tetragonal Ru$_{2}$Al$_{3}$ (I4/mmm), Ag diffusion via vacancies, occupying the Ru lattice site, associated with a missing Ru atom | PBEsol on r2SCAN geometries (remark: the same calculation in r2SCAN missed its lab check; an upper bound) | activation energy for diffusion with a frozen-in vacancy concentration 3.10 eV
H at a regular Si–Si bond near the interface of SiO$_{2}$ on Si$_{0.75}$Ge$_{0.25}$(001) held at the Si lattice constant by strain, distance from interface 1 into the Si$_{0.75}$Ge$_{0.25}$: 1.5 Å | HISS (remark: one site in one model; the passivant doesn't stay bonded at the defect; the defect moves or rebonds away from this site; not checked against measurements) | energy of reaction for passivation, with the atomic chemical potential fixed by H$_{2}$ molecules and E$_{F}$ at the centre of the Si$_{0.75}$Ge$_{0.25}$ band gap (negative if energy is released) 0.27 eV
hexagonal La2O3 (P-3m1), Bi on La's site, net spin 0 μB at charge 0 and 1 μB at charge -1, in a metastable form at charge 0 | HSE06 (remark: one charge is never the lowest (negative U); the host also self-traps holes; such values missed their lab check) | luminescence band width at 0 K for capture of a hole by the defect with charge -1 0.45 eV
amorphous In-Ga oxide (In:Ga = 1:5), Ga atom (bonded to 4 O at 1.82 to 1.89 Å) (the 4th highest in coupling of 5 such), defect-free, quenched sample 6 | LAK on r2SCAN geometries (remark: such values missed their lab check; a learned potential made the glass) | nuclear quadrupole coupling constant C_Q of ⁷¹Ga -15.2 MHz
O-covered (7.7 per nm²) rearranged C54-TiSi$_{2}$(001), starting from the bare surface, removal of one surface atom as SiO(g), in-plane supercell area: 1.57 nm2 | rev-vdW-DF2//r2SCAN+rVV10 (remark: not checked against measurements; a rebuilt layer, which a real surface needn't reach; an upper bound; r2SCAN+rVV10's magnetism here may be an artefact) | removal energy of the most easily removed site found, with surface species providing any ligands 3.47 eV
CuCl(110), ligand transfer Cl* + Zn(CH3)2 → CH3* + ZnCl(CH3), which hands CH3 to a top Cu atom (originally bonded to 3 Cl), 1.60 nm² cell | ωB97M-V//r2SCAN+rVV10 (remark: r2SCAN+rVV10 missed its lab check on barriers; a lower path may exist; the whole slab distorted, so it may not be the real surface) | intrinsic barrier from the adsorbed state 0.71 eV | energy of the transition state relative to the isolated reactants 0.40 eV | transition-state energy relative to the adsorbed products 0.54 eV
the aqueous oxidation of the In-N bond of InCl2(H2O)-NH2 (a cluster model of InN) by Br2, 3 further explicit waters, etchant at 1 mol/L, multistep oxidation | ωB97M-V/SMD//B3LYP-D4 (remark: this method missed its lab check; includes the metal's uptake of water; the metal may hold too few waters) | G(product complex) − G(separated reactants) at 25 °C -16.7 kJ/mol
monoclinic zirconia (P2$_{1}$/c), Sc–Ta complex (ScZr–TaZr), ground-state structure at each charge state q | HSEsol (remark: its two charges lie on unlike sites or axes; not checked against measurements) | (0/+1) charge transition level above the VBM 0.36 eV | pressure derivative of the (+1/0) level position above the valence-band maximum 12 meV/GPa | rate of change with pressure of E$_{C}$ − E$_{T}$ for the (+1/0) level -5 meV/GPa
amorphous In-Ga mixed oxide with a molar In-to-Ga ratio of 3:1, O atom (bonded to 2 In and 2 Ga; 2.92 Å from the defect) at an O vacancy (charge 0; the missing O was bonded to 3 In; nearest metals In at 1.6 Å, In at 2.2 Å, In at 2.6 Å, In at 2.8 Å and Ga at 3.0 Å) | r2SCAN (remark: such values missed their lab check; a learned potential made the glass) | ¹⁷O NMR quadrupolar coupling parameter C_Q 3.29 MHz | EFG asymmetry parameter η 0.35
ZrN (Fm-3m), Rh migration by the vacancy mechanism, on N's site, paired with a vacancy of N | optB86b-vdW on r2SCAN geometries (remark: not checked against measurements; activation energies built on it missed their lab check) | migration energy for three-dimensional diffusion 3.33 eV | highest saddle-point energy for solute jumps, relative to the most stable solute–vacancy pair 2.28 eV
Si(001)–Si$_{3}$N$_{4}$ interface, N atom (bonded to 3 Si at 1.77 to 1.81 Å; 1.5 Å from the defect's centre; 1.9 Å into the Si from the interface) at a Si vacancy (charge 0; 2.5 Å into the Si from the interface) in a stack | HSE06 (remark: one small model of the interface; atoms move off their sites) | ground-state N partial charge from intrinsic atomic orbitals -1.01 e
atomic H adsorbed on Al-terminated RuAl(100) precovered with 2.5 (EtCp) per nm², periodic surface cell of 1.61 square nanometres | rev-vdW-DF2 (remark: this method missed its lab check on clean surfaces; the layer rearranges into a higher form than its reference, and a lower one may exist; the search may have missed a lower arrangement of the layer) | formation energy referenced to gas-phase H$_{2}$ 0.10 eV
amorphous multicomponent oxide with In, Ga and Zn cations in a mole ratio of 2:3:1, O atom (bonded to 2 In, 1 Ga and 1 Zn; 3.56 Å from the defect) at an O vacancy with one H 3.4 Å away (charge -1; as H on metal; the missing O was bonded to 2 In, 1 Ga and 1 Zn; the metals nearest to the vacant site are In at 1.5 Å, In at 1.8 Å, In at 2.6 Å, In at 2.8 Å and Ga at 3.4 Å) | r2SCAN (remark: not checked against measurements; a learned potential made the glass; metals trap two of the electrons, and in HSE06 such forms are almost never as stable as charge +1; without the cell's charged background, about 0.2 eV higher per unit of positive charge; with the core hole its sign may differ) | O 1s BE shift (initial state only) vs. mean O BE of the defect-free film 0.45 eV | initial-state O 1s core-level shift (CLS) from the same atom's binding energy in the pristine structure 0.11 eV
ordered Hf$_{0.5}$Zr$_{0.5}$O$_{2}$ (Pc), Sc–W complex (ScHf–WHf), +1 charge state, polar o-phase, Hf and Zr ordered on alternate (001) planes | r2SCAN (remark: such values missed their lab check) | initial-state O 1s core-level binding energy shift relative to the pristine crystal for an atom 3.9 Å from the defect center (higher value of 2 inequivalent site types at that distance) 0.38 eV | defect-induced change in the 1s binding energy of one oxygen atom 4.0 Å from the center of the defect (initial-state model, relative to the perfect crystal) -0.09 eV
amorphous In-Zn mixed oxide with a molar In-to-Zn ratio of 1:3, O atom (bonded to 1 In and 2 Zn; 1.62 Å from the defect) at interstitial H (charge -1; as a hydroxyl; nearest metals Zn at 2.3 Å, Zn at 2.4 Å, Zn at 2.4 Å, In at 2.7 Å and Zn at 2.8 Å) | r2SCAN (remark: not checked against measurements; a learned potential made the glass; it may ionize in a larger cell; metals trap two of the electrons, and in HSE06 such forms are almost never as stable as charge +1; includes a lasting rearrangement of the glass; without the cell's charged background, about 0.2 eV higher per unit of positive charge; with the core hole its sign may differ) | O 1s BE shift (initial state only) vs. mean O BE of the defect-free film -0.23 eV | initial-state O 1s core-level shift (CLS) from the same atom's binding energy in the pristine structure 0.11 eV
1T-hafnium disulfide (P$\bar{3}$m1), Cu at the Hf position (CuHf) | r2SCAN+rVV10 | QTAIM charge of the Cu atom with the defect in the +1 charge state 0.66 e | QTAIM charge of the Cu atom with the defect in the 0 charge state 0.82 e | QTAIM charge of the Cu atom with the defect in the -2 charge state 0.78 e | QTAIM charge of the Cu atom with the defect in the -3 charge state 0.51 e
adsorbed atomic Cl on Si-terminated, (112)-oriented tetragonal WSi$_{2}$ predosed with O to a coverage of 2.4 × 10¹⁴ atoms/cm², periodic surface cell of 1.24 square nanometres | rev-vdW-DF2 (remark: the surface itself rearranges; the layer has a lower arrangement that the search missed) | minimum bond length from adsorbed-species chlorine to surface silicon 2.10 Å
Cu(Me-amd) adsorbed on Al/Cu-terminated η2-CuAl(001) (axes b < c < a), Me-amd: N,N'-dimethylacetamidinate | r2SCAN+rVV10//rev-vdW-DF2 (remark: the same calculation in rev-vdW-DF2 missed its lab check) | E$_{ads}$ (negative if bound) -4.96 eV | formation energy relative to Cu(s), CH$_{4}$(g), NH$_{3}$(g) and H$_{2}$(g) 3.55 eV
H/Ge(111) (1 ML, on-top sites), ordered monolayer of the alkyne C6H10 (Ge-H* + R-C≡CH → Ge-CH=CHR*, R = butyl) | BEEF-vdW on rev-vdW-DF2 geometries (remark: this kind of calculation missed its lab check) | energetically most favourable coverage on a per-molecule basis, of 3.61 and 4.81 4.81 molecules/nm²
SiH$_{3}$N(CH$_{3}$)$_{2}$* → SiH$_{2}$N(CH$_{3}$)$_{2}$* + H* on the Si-terminated CoSi$_{2}$(111) surface with 1.3 iPr-amd/nm² preadsorbed, 1.49 nm² cell, iPr-amd: N,N'-diisopropylacetamidinate | harmonic transition-state theory on optB88-vdW//rev-vdW-DF2 (remark: the same calculation in rev-vdW-DF2 missed its lab check on clean surfaces' barriers; it may split as it lands; may be too fast, as any rise to the separated fragments isn't counted) | log10(k$_{f}$/s⁻¹) at 200 °C 6.5 | log10(k$_{f}$/s⁻¹) at 300 °C 7.6 | log10(k$_{f}$/s⁻¹) at 400 °C 8.3
short-circuited Pt(111)/wurtzite AlN(0001)/Pt(111) capacitor, 8 cation planes thick, fcc Pt strained to fit the film, abrupt single-domain model, with 1 N removed and 1 O added for each outermost cation at its top interface | RPBE on r2SCAN+rVV10 geometries (remark: not checked against measurements; an electrode reconstructed; such voltages were far off in lab checks, mostly with the wrong sign) | built-in bias from the top-minus-bottom electron barrier difference at zero electric displacement -1.57 V
zinc-blende ZnS(110) with one H$_{2}$S per top-layer Zn, one third dissociated to SH + H, C atom (in C2H6In; bonded to 3 H and In; one of 2 alike) of the adsorbed product of the step S-H* + InMe3 → S-InMe2* + CH4, coverage = 0.82/nm2 | HSE06 ΔSCF on r2SCAN+rVV10 geometries (remark: its lab check passed, but had no case like this; the surface is metastable, as it has a lower form; the product may have lower forms) | BE(C 1s) relative to E$_{vac}$ of the surface prior to adsorption (single-line experimental calibration) 288.56 eV
hexagonal zirconium (P6$_{3}$/mmc), migration of the B interstitial | RPBE on rescaled r2SCAN geometries (remark: the same calculation in r2SCAN missed its lab check on diffusivities) | migration barrier for 3D diffusion without ZPE correction 1.59 eV | migration energy E$_{m}$ for three-dimensional diffusion including r2SCAN ZPE 1.55 eV
gas-phase formation of SiI4 and HF from SiFI3 and HI by protonolysis | transition-state theory with Eckart tunneling on ωB97M-V//ωB97X-D3(BJ) (remark: this method missed its lab check on rates) | log10 rate constant (cm3 molecule-1 s-1, 100 °C, high-P limit) -39.9 | log10 rate constant (cm3 molecule-1 s-1, 200 °C, high-P limit) -34.2 | log10 rate constant (cm3 molecule-1 s-1, 300 °C, high-P limit) -30.6 | log10 rate constant (cm3 molecule-1 s-1, 400 °C, high-P limit) -28.0
4H-SiC(000$\bar{1}$) slab whose top C atoms each carry one H, after adsorbing 4.1 H per nm², in-plane supercell area: 0.98 nm2 | rev-vdW-DF2//r2SCAN+rVV10 (remark: a rebuilt layer, which a real surface needn't reach; on the hexagonally stacked one of this polytype's two terraces; r2SCAN+rVV10 missed its lab check on level shifts) | vacuum-level shift ΔE$_{vac}$ from the unmodified surface, with the slab-interior potential as reference 0.43 eV
polar orthorhombic (Pca21) Hf0.5Zr0.5O2 with Ti on 12.5% of the cation sites, (111) film at -2% biaxial strain, one quasi-random Hf14Zr14Ti4O64 cell, single domain, axis 1 the long one and 3 along the polarization as counted from fluorite | PBEsol (remark: not checked against measurements) | elastic stiffness constant C$_{44}$ 83 GPa | elastic stiffness constant C$_{55}$ 91 GPa | elastic stiffness constant C$_{66}$ 130 GPa
reaction I2* → 2 I* on Si-terminated MnP-type RhSi(011) (axes b < a < c) precovered with 8.8 Cl per nm², periodic surface cell of 1.58 square nanometres | rev-vdW-DF2 (remark: this method missed its lab check on clean surfaces' barriers; the saddle has no imaginary mode on a rigid slab; any barrier to entering the layer is left out) | transition-state level on the energy profile, with the gas-phase reactant as zero -0.18 eV
gaseous SeMe(NHMe), name: methyl(methylamido)selenium | binary-encounter-Bethe (BEB) theory on G0W0 levels//ωB97X-D3(BJ) (remark: not checked against measurements) | Maxwell-averaged electron ionisation rate coefficient ⟨σv⟩ at T$_{e}$ = 2 eV 6.4e-16 m³/s | Maxwell-averaged electron ionisation rate coefficient ⟨σv⟩ at T$_{e}$ = 3 eV 4.1e-15 m³/s | Maxwell-averaged electron ionisation rate coefficient ⟨σv⟩ at T$_{e}$ = 5 eV 2.3e-14 m³/s | Maxwell-averaged electron ionisation rate coefficient ⟨σv⟩ at T$_{e}$ = 10 eV 1e-13 m³/s
the reaction SiH3CH3* → CH3* + SiH3* on Si-terminated TaSi2(10-12) precovered with 17.7 Ta per nm², 1.53 nm² cell | optB88-vdW//rev-vdW-DF2 (remark: the same calculation in rev-vdW-DF2 missed its lab check on clean surfaces' barriers; the layer has a lower arrangement that the search missed; the barrier may be too high, as the path starts above the reactants' lowest state; the clean surface's value is doubtful) | difference in gas-referenced transition-state energy between the covered and clean surfaces (covered − clean) -2.52 eV
monoclinic HfO$_{2}$($\bar{1}$11) hydroxylated to 2.3 bridged and 2.3 terminal OH groups/nm², surface O atom (bonded to 2 Hf, and to Zr of the adsorbate; 0.6 Å below the adsorbate-free surface's top heavy atom) beside the adsorbed product of the step O-H* + O-Zr(OH)3* → (O)2Zr(OH)2* + H2O (earlier: ZrCl4 binds at O-H and loses Cl as HCl, then H2O replaces the grafted group's Cl with OH, releasing HCl (three times)), coverage = 0.76/nm2 | PBEsol ΔSCF on r2SCAN+rVV10 geometries (remark: its lab check passed, but had no case like this; the product may have lower forms) | BE(O 1s) relative to E$_{vac}$ of the surface prior to adsorption (single-line experimental calibration) 535.60 eV | O 1s CLS relative to the substrate component 0.25 eV
reaction of H$_{2}$O$_{2}$ with VO(OH)$_{2}$–OVO(OH)$_{2}$ (model compound for V$_{2}$O$_{5}$) in water that cleaves the V–O linkage but not the reagent's O–O bond, 3 additional explicit waters, etchant concentration 1 mol/L, via initial coordination of the entering group to the metal | r2SCAN-D4/SMD//B3LYP-D4 (remark: this method missed its lab check; the change with temperature is unreliable; the metal has fewer neighbors than in many solids, so may react far more easily than its film; the metal may hold too few waters; ωB97M-V's barriers on metals are below measured ones; forms with a further bridge, which can be much lower, were left out) | common logarithm of the transition-state theory (TST) rate per bond per second in 1 molar etchant at 80 °C 5.7
hexagonal gallium nitride, Fe–Ge complex (FeGa–GeGa), charge +1, spin 5/2, about Cs symmetry, nucleus: Ge with 4 N at 1.88 Å, part of the defect, 3.2 Å from the atom with the most spin | r2SCAN on HSE06 geometries (remark: the isotropic part lacks core polarization) | isotropic ⁷³Ge hyperfine constant -1.25 MHz | ⁷³Ge anisotropic hf coupling A$_{aniso}$ (A∥ = A$_{iso}$ + 2A_aniso) -0.14 MHz